Computed values

CdSnZn2Te4 (No. 82); DFT-PBEsol; reciprocal of the direction-averaged inverse hole effective mass: 0.465 m0
Sc5GaN6 (No. 47); DFT-PBEsol (remark: doubtful: the gap is so narrow that the bands may be inverted); reciprocal of the direction-averaged inverse hole effective mass: 0.331 m0